Crystal, Symmetry, Case, Method, Surface energy [J/m^2]
LuAu3, "Pmmn, No. 59", "(100) slab, 9.8 Å film", GGA-PBEsol, 1.17